Calculated properties

Compound  Symmetry  System  Method  Calculated HOMO-LUMO gap [eV]
In₆N₃PAs₂  Cm, monoclinic  neutral point defect In_{As} (site 2 of 2), 36-atom simulation cell  HSE06  0.000